Computed values

## complexation of aqueous [BF2(OH)(H2O)] by HF to form [BF3(H2O)] with loss of H2O
ωB97M-V/SMD//B3LYP-D4 with 12 explicit outer waters plus a DLPNO-CCSD(T) correction found without them results
remark: not checked against measurements, and ωB97M-V/SMD's mean absolute error on binding constants is 1.8 log units
log10 of the equilibrium constant at 25 °C: 2.9

## reaction of [Ge(OH)6]²⁻ with H2O2 in water to give [Ge(HO2)(OH)5]²⁻ and H2O, ligand, in any protonation state: peroxide
ωB97M-V/SMD//B3LYP-D4 with no outer waters results
remark: not checked against measurements, and ωB97M-V/SMD's mean absolute error on binding constants is 8.1 log units
log10 of the equilibrium constant at 25 °C: 3.7
standard Gibbs energy of reaction at 25 °C: -21.1 kJ/mol

## aqueous equilibrium [NbO(O2)(OH)2(H2O)2]⁻ + H2O2 ⇌ [NbO(O2)2(H2O)2]⁻ + 2 H2O, ligand, in any protonation state: peroxide
LC-ωPBE-D3(BJ)/SMD//B3LYP-D4 with no outer waters results
remark: not checked against measurements, and ωB97M-V/SMD's mean absolute error on binding constants is 8.1 log units
log10 of the equilibrium constant at 25 °C: 5.0

## reaction of [HfF4(OH)2]²⁻ with HF in water to give [HfF5(OH)]²⁻ and H2O
LC-ωPBE-D3(BJ)/SMD//B3LYP-D4 with no outer waters results
remark: not checked against measurements, and ωB97M-V/SMD's mean absolute error on binding constants is 8.1 log units
log10 of the equilibrium constant at 25 °C: 12.1

## the aqueous equilibrium [SiF2(OH)3]⁻ + HF ⇌ [SiF3(OH)2]⁻ + H2O
r2SCAN-D4/SMD//B3LYP-D4 with 12 explicit outer waters results
remark: not checked against measurements, and ωB97M-V/SMD's mean absolute error on binding constants is 1.8 log units
log10 of the equilibrium constant at 25 °C: 3.9

## reaction of [Sn(OH)6]²⁻ with Cl⁻ and H⁺ in water to give [SnCl(OH)5]²⁻ and H2O
ωB97M-V/SMD//B3LYP-D4 with 12 explicit outer waters plus a DLPNO-CCSD(T) correction found without them results
remark: not checked against measurements, and ωB97M-V/SMD's mean absolute error on binding constants is 1.8 log units
log10 of the equilibrium constant at 25 °C: 7.1

## aqueous complexation equilibrium MoOCl(OH)3(H2O)⁻ + H⁺ + Cl⁻ = MoOCl2(OH)2(H2O)⁻ + H2O
ωB97M-V/C-PCM//B3LYP-D4 with no outer waters and a literature proton hydration energy results
remark: not checked against measurements, and ωB97M-V/SMD's mean absolute error on binding constants is 8.1 log units
log10 of the equilibrium constant at 25 °C: 5.0

## aqueous ligand substitution [TaO(OH)4(H2O)]⁻ + H4SiO4 → [TaO(H3SiO4)(OH)3(H2O)]⁻ + H2O, ligand, in any protonation state: silicate
DLPNO-CCSD(T)/CBS//B3LYP-D4 plus ωB97M-V/SMD solvation with no outer waters results
remark: not checked against measurements, and ωB97M-V/SMD's mean absolute error on binding constants is 8.1 log units
log10 of the equilibrium constant at 25 °C: 5.0

## aqueous equilibrium [Ta(O2)(OH)4(H2O)]⁻ + H2O2 ⇌ [Ta(O2)2(OH)2(H2O)]⁻ + 2 H2O, ligand, in any protonation state: peroxide
LC-ωPBE-D3(BJ)/SMD//B3LYP-D4 with no outer waters results
remark: not checked against measurements, and ωB97M-V/SMD's mean absolute error on binding constants is 8.1 log units
log10 of the equilibrium constant at 25 °C: 5.9

## complexation of aqueous [MoO2(C2H4NO2)(OH)(H2O)] by C2H5NO2 to form [MoO2(C2H4NO2)(C2H5NO2)(OH)] with loss of H2O, ligand, in any protonation state: glycinate
ωB97M-V/C-PCM//B3LYP-D4 with no outer waters results
remark: not checked against measurements, and ωB97M-V/SMD's mean absolute error on binding constants is 8.1 log units
log10 of the equilibrium constant at 25 °C: 5.8

## the aqueous equilibrium [ZrF(OH)3(H2O)2] + HF ⇌ [ZrF2(OH)2(H2O)2] + H2O
PBE0-D3(BJ)/SMD//B3LYP-D4 with no outer waters results
remark: not checked against measurements, and ωB97M-V/SMD's mean absolute error on binding constants is 8.1 log units
log10 of the equilibrium constant at 25 °C: 11.1

## complexation of aqueous [Hf(OH)4(H2O)2] by HNO2 to form [Hf(NO2)(OH)3(H2O)2] with loss of H2O, ligand, in any protonation state: nitrite
ωB97M-V/SMD//B3LYP-D4 with no outer waters results
remark: not checked against measurements, and ωB97M-V/SMD's mean absolute error on binding constants is 8.1 log units
log10 of the equilibrium constant at 25 °C: 5.0
standard Gibbs energy of reaction at 25 °C: -28.3 kJ/mol

## formation of [NbO(C5H7O2)(OH)2(H2O)] from [NbO(OH)3(H2O)2] and C5H8O2 in aqueous solution with release of 2 H2O, ligand, in any protonation state: acetylacetonate
LC-ωPBE-D3(BJ)/SMD//B3LYP-D4 with no outer waters results
remark: not checked against measurements, and ωB97M-V/SMD's mean absolute error on binding constants is 8.1 log units
log10 of the equilibrium constant at 25 °C: 5.8

## aqueous equilibrium [Si(C6H4O2)(OH)3]⁻ + C6H6O2 ⇌ [Si(C6H4O2)2(OH)]⁻ + 2 H2O, ligand, in any protonation state: catecholate
PBE0-D3(BJ)/SMD//B3LYP-D4 with 12 explicit outer waters results
remark: not checked against measurements, and ωB97M-V/SMD's mean absolute error on binding constants is 1.8 log units
log10 of the equilibrium constant at 25 °C: 4.2

## the aqueous equilibrium [Hf(OH)6]²⁻ + H4SiO4 ⇌ [Hf(H3SiO4)(OH)5]²⁻ + H2O, ligand, in any protonation state: silicate
r2SCAN-D4/SMD//B3LYP-D4 with no outer waters results
remark: not checked against measurements, and ωB97M-V/SMD's mean absolute error on binding constants is 8.1 log units
log10 of the equilibrium constant at 25 °C: 9.2

## the aqueous equilibrium [VOF2(OH)(H2O)2] + HF ⇌ [VOF3(H2O)2] + H2O
DLPNO-CCSD(T)/CBS//B3LYP-D4 plus ωB97M-V/SMD solvation with no outer waters results
remark: not checked against measurements, and ωB97M-V/SMD's mean absolute error on binding constants is 8.1 log units
log10 of the equilibrium constant at 25 °C: 3.7

## complexation of aqueous [Si(OH)4] by C6H6O to form [Si(C6H5O)(OH)3] with loss of H2O, ligand, in any protonation state: phenolate
DLPNO-CCSD(T)/CBS//B3LYP-D4 plus ωB97M-V/SMD solvation with no outer waters results
remark: not checked against measurements, and ωB97M-V/SMD's mean absolute error on binding constants is 8.1 log units
log10 of the equilibrium constant at 25 °C: -3.5

## the aqueous equilibrium [Ge(OH)6]²⁻ + C2H2O4 ⇌ [Ge(C2O4)(OH)4]²⁻ + 2 H2O, ligand, in any protonation state: oxalate
PBE0-D3(BJ)/SMD//B3LYP-D4 with 12 explicit outer waters results
remark: not checked against measurements, and ωB97M-V/SMD's mean absolute error on binding constants is 1.8 log units
log10 of the equilibrium constant at 25 °C: 16.6

## complexation of aqueous [Ti(OH)4(H2O)2] by HF to form [TiF(OH)3(H2O)2] with loss of H2O
ωB97M-V/SMD//B3LYP-D4 with no outer waters results
remark: not checked against measurements, and ωB97M-V/SMD's mean absolute error on binding constants is 8.1 log units
log10 of the equilibrium constant at 25 °C: 11.6
standard Gibbs energy of reaction at 25 °C: -66.3 kJ/mol

## aqueous ligand substitution [AsO2(OH)2]⁻ + C2H4O2 → [AsO2(C2H3O2)(OH)]⁻ + H2O, ligand, in any protonation state: acetate
ωB97M-V/SMD//B3LYP-D4 with 12 explicit outer waters plus a DLPNO-CCSD(T) correction found without them results
remark: not checked against measurements, and ωB97M-V/SMD's mean absolute error on binding constants is 1.8 log units; a species may have a lower form
log10 of the equilibrium constant at 25 °C: -3.8

## complexation of aqueous [SiF(OH)3] by HF to form [SiF2(OH)2] with loss of H2O
PBE0-D3(BJ)/SMD//B3LYP-D4 with no outer waters results
remark: not checked against measurements, and ωB97M-V/SMD's mean absolute error on binding constants is 8.1 log units
log10 of the equilibrium constant at 25 °C: 4.6

## reaction of [Hf(O2)(OH)4(H2O)]²⁻ with H2O2 in water to give [Hf(HO2)(O2)(OH)3(H2O)]²⁻ and H2O, ligand, in any protonation state: peroxide
ωB97M-V/SMD//B3LYP-D4 with 12 explicit outer waters results
remark: not checked against measurements, and ωB97M-V/SMD's mean absolute error on binding constants is 1.8 log units
log10 of the equilibrium constant at 25 °C: 2.3
standard Gibbs energy of reaction at 25 °C: -13.2 kJ/mol

## aqueous ligand substitution [Sb(OH)6]⁻ + H2O2 → [Sb(HO2)(OH)5]⁻ + H2O, ligand, in any protonation state: peroxide
ωB97M-V/SMD//B3LYP-D4 with 12 explicit outer waters results
remark: not checked against measurements, and ωB97M-V/SMD's mean absolute error on binding constants is 1.8 log units
log10 of the equilibrium constant at 25 °C: 1.9
standard Gibbs energy of reaction at 25 °C: -10.6 kJ/mol

## formation of [NbO(C2O4)(OH)(H2O)2] from [NbO(OH)3(H2O)2] and C2H2O4 in aqueous solution with release of 2 H2O, ligand, in any protonation state: oxalate
PBE0-D3(BJ)/SMD//B3LYP-D4 with no outer waters results
remark: not checked against measurements, and ωB97M-V/SMD's mean absolute error on binding constants is 8.1 log units
log10 of the equilibrium constant at 25 °C: 8.8

## aqueous ligand substitution [SiO(OH)3]⁻ + C2H6O2 → [SiO(C2H5O2)(OH)2]⁻ + H2O, ligand, in any protonation state: ethylene glycol
ωB97M-V/SMD//B3LYP-D4 with 12 explicit outer waters plus a DLPNO-CCSD(T) correction found without them results
remark: not checked against measurements, and ωB97M-V/SMD's mean absolute error on binding constants is 1.8 log units
log10 of the equilibrium constant at 25 °C: 0.2

## reaction of [Ge(OH)6]²⁻ with C2H4O2 in water to give [Ge(C2H3O2)(OH)5]²⁻ and H2O, ligand, in any protonation state: acetate
ωB97M-V/SMD//B3LYP-D4 with no outer waters results
remark: not checked against measurements, and ωB97M-V/SMD's mean absolute error on binding constants is 8.1 log units
log10 of the equilibrium constant at 25 °C: 6.9
standard Gibbs energy of reaction at 25 °C: -39.4 kJ/mol

## complexation of aqueous [MoO2(OH)2(H2O)] by C2H2O4 to form [MoO2(C2O4)(H2O)2] with loss of H2O, ligand, in any protonation state: oxalate
ωB97M-V/SMD//B3LYP-D4 with 12 explicit outer waters results
remark: not checked against measurements, and ωB97M-V/SMD's mean absolute error on binding constants is 1.8 log units
log10 of the equilibrium constant at 25 °C: 5.1
standard Gibbs energy of reaction at 25 °C: -28.9 kJ/mol

## the aqueous equilibrium [TiO(OH)4]²⁻ + C3H4O4 ⇌ [TiO(C3H2O4)(OH)2]²⁻ + 2 H2O, ligand, in any protonation state: malonate
ωB97M-V/SMD//B3LYP-D4 with no outer waters results
remark: not checked against measurements, and ωB97M-V/SMD's mean absolute error on binding constants is 8.1 log units
log10 of the equilibrium constant at 25 °C: 20.5
standard Gibbs energy of reaction at 25 °C: -117.1 kJ/mol

## [VO(OH)3](aq) + C2H4O2 ⇌ [VO(C2H3O2)(OH)2(H2O)](aq), ligand, in any protonation state: acetate
r2SCAN-D4/SMD//B3LYP-D4 with no outer waters results
remark: not checked against measurements, and ωB97M-V/SMD's mean absolute error on binding constants is 8.1 log units
log10 of the equilibrium constant at 25 °C: -2.6

## the aqueous equilibrium [SiO2(OH)2]²⁻ + C4H6O6 ⇌ [Si(C4H3O6)(OH)3]²⁻ + H2O, ligand, in any protonation state: L-tartrate
ωB97M-V/SMD//B3LYP-D4 with no outer waters results
remark: not checked against measurements, and ωB97M-V/SMD's mean absolute error on binding constants is 8.1 log units
log10 of the equilibrium constant at 25 °C: 30.2
standard Gibbs energy of reaction at 25 °C: -172.3 kJ/mol

## complexation of aqueous [Si(OH)4] by C2H4O3 to form [Si(C2H2O3)(OH)2(H2O)] with loss of H2O, ligand, in any protonation state: glycolate
ωB97M-V/C-PCM//B3LYP-D4 with no outer waters results
remark: not checked against measurements, and ωB97M-V/SMD's mean absolute error on binding constants is 8.1 log units
log10 of the equilibrium constant at 25 °C: -4.9

## aqueous speciation reaction [WO2(OH)2(H2O)2] + Cl⁻ + H⁺ = [WO2Cl(OH)(H2O)2] + H2O
r2SCAN-D4/SMD//B3LYP-D4 with no outer waters and a literature proton hydration energy results
remark: not checked against measurements, and ωB97M-V/SMD's mean absolute error on binding constants is 8.1 log units
log10 of the equilibrium constant at 25 °C: 4.8